Simulation summary

| Formula | Space group | Case | Method | Remark | Result |
|---|---|---|---|---|---|
| layer of adsorbed C6H6 on Si-terminated hexagonal MoSi2(10-11) | - | 1.07 nm² surface supercell | r²SCAN+rVV10//rev-vdW-DF2 | not checked against measurements; a forced packing, past saturation | mean adsorption energy per adsorbate (negative if bound) (2.8 per nm²) 0.20 eV |
| clean (2×1)-reconstructed Si0.75Ge0.25(001) under −1.0% epitaxial strain, matched to Si | - | reaction SiH3CH3(g) → SiH2CH3* + H* (dissociative adsorption; SiH2CH3 goes to the Ge atom and H to the Si atom) at the two atoms of one dimer (bare Si and bare Ge), surface cell area 2.36 nm² | transition-state theory on rev-vdW-DF2//r²SCAN+rVV10 | r2SCAN+rVV10 missed its lab check on barriers; one random arrangement of the alloy | log10 of the rate constant of crossing the barrier in s⁻¹ (from the adsorbed state, 800 °C) 10.0; log10 of the rate constant of crossing the barrier in s⁻¹ (from the adsorbed state, 1000 °C) 10.4 |
| Ir (iridium) | No. 225 | unsupported nanowire of diameter 0.82 nm with its axis along [110], made, 10-atom repeat unit | PBEsol on rescaled r²SCAN geometries | functionals differ widely on its moments | density of states at the Fermi level 2.13 states/(eV atom) |
| bare Mo(110) surface | - | reaction MoCl5 → MoCl4* + Cl* at a full inhibitor layer of acetylacetone (enol) (bound by Hacac → C5H7O2* + ½ H2; 3.3 per nm²), less one molecule per cell,, 1.54 nm² surface unit cell | r²SCAN+rVV10 | an unconfirmed saddle | reacting Mo-Cl distance at the transition state (shorter of two) 2.56 Å; reacting Mo-Cl distance at the transition state (longer of two) 3.25 Å; reacting Mo-Mo distance at the transition state 3.10 Å |
| alpha-quartz germanium dioxide | No. 152 | H interstitial (H_i), charge 0, spin 1/2, about C1 symmetry, nucleus: O with 2 Ge at 1.73 to 1.78 Å, 1.78 Å from the atom with the most spin | r²SCAN on HSE06 geometries | this charge is never the stable one; in a test radical the isotropic part was over 25% off the all-electron value | isotropic ¹⁷O hyperfine coupling a -55.6 MHz; axial ¹⁷O hyperfine coupling b (A∥ = a + 2b) -6.71 MHz |
| O atom elimination from MoOClBr upon gas-phase electron capture to leave the MoClBr⁻ anion | - | - | CCSD(T)//ωB97X-D3(BJ) | not checked against measurements; a large triples correction | thermochemical threshold energy at 0 K 4.22 eV |
| ligand-exchange intermediate for MoOF4(g) + AlCl3(g) → MoOClF3(g) + AlCl2F(g) | - | singlet spin state, old bonds retained alongside the new | r²SCAN-D4//ωB97X-D3(BJ) | not checked against measurements | enthalpy at 298 K relative to the separated reactants -105.1 kJ/mol |
| Ta (tantalum) | No. 229 | W diffusion by exchange with a vacancy, substituting for Ta, as a complex with a vacant Ta site | RPBE on r²SCAN geometries | not checked against measurements | migration barrier (in all three dimensions) 1.39 eV; top of the highest hop in which the guest moves (above the lowest guest-vacancy pair) 1.39 eV; solute-vacancy binding energy (positive if they attract) 0.10 eV |